DFT results

MoYN₃ [P2₁/m, #11]
functional: DFT-r2SCAN
E_f: -1.1 eV/atom

ZnAgPS₄ [I4̄, #82]
functional: RPA@r²SCAN
remark: doubtful: it includes the strain energy of another functional's geometry
E_f: -0.5 eV/atom

GaPt₈ [I4/mmm, #139]
functional: PET-OMat-S (machine-learned potential)
E_f: -0.2 eV/atom

Ag₂CaGeS₄ [I222, #23]
functional: r²SCAN+D3(BJ)
E_f: -0.9 eV/atom

CsCdBiBr6 [P312]
functional: r²SCAN+D3(BJ)-ATM+SOC
remark: doubtful: it includes the strain energy of another functional's geometry
E_f: -1.3 eV/atom

LaRb₂CsF₆ [C2/m, #12]
functional: vdW-DF3-opt1
remark: doubtful: it includes the strain energy of another functional's geometry
E_f: -3.4 eV/atom

Ag2FeSnSeS3 [Pmn21]
functional: PET-OMat-S (machine-learned potential)
remark: not the ground state
E_f: -0.2 eV/atom

palmierite-type Nb₂Ba₃O₈ [R3̄m, #166]
functional: AM05
remark: doubtful: it includes the strain energy of another functional's geometry
E_f: -2.9 eV/atom

Tl₂MgSiSe₄ [I4̄2m, #121]
functional: DFT-PBEsol
E_f: -0.6 eV/atom

AlSc₄YN₆ [C2/m, #12]
functional: DFT-PBEsol
E_f: -1.8 eV/atom

CuPd₂La₂ [Immm, #71]
functional: DFT-HSE06
remark: doubtful: it includes the strain energy of another functional's geometry
E_f: -0.7 eV/atom

VCa₃N₃ [Cmcm, #63]
functional: DFT-r2SCAN
E_f: -1.3 eV/atom

Sn₂CuAu₇Ag [Cm, #8]
functional: DFT-PBEsol
E_f: -0.1 eV/atom

ordered Ba₀.₅Ca₁.₅Pt₃Cu [R3m, #160]
functional: DFT-PBEsol
E_f: -0.7 eV/atom

ordered HfSTe₀.₅Se₀.₅, sheet
functional: DFT-PBEsol
E_f: -1.3 eV/atom

Au₆Rh₂Ti [Immm, #71]
functional: DFT-r2SCAN
E_f: -0.1 eV/atom

Al₃AgY₃Ge₂ [P6̄2m, #189]
functional: DFT-PBEsol
E_f: -0.7 eV/atom

Pb5CdSe6 [C2/m]
functional: BLYP
remark: doubtful: it includes the strain energy of another functional's geometry
E_f: -0.6 eV/atom

Pt2CuAl [I4/mmm]
functional: DFT-r2SCAN
E_f: -0.8 eV/atom

Ni₂PdCoSi₄ [Pm, #6]
functional: revTPSS
remark: doubtful: it includes the strain energy of another functional's geometry
E_f: -0.6 eV/atom

ZrSc₃ [P6̄m2, #187]
functional: DFT-PBEsol
E_f: 0.0 eV/atom

ordered Hg₀.₂Zn₀.₅Cd₀.₃S₀.₂Te₀.₈ [P1, #1]
functional: DFT-r2SCAN
E_f: -0.5 eV/atom

SnNiIr₇Ge₃ [Cm, #8]
functional: DFT-r2SCAN
E_f: 0.0 eV/atom

ordered CuCNSe₀.₂₅S₀.₇₅ [Cm, #8]
functional: DFT-PBEsol
E_f: 0.2 eV/atom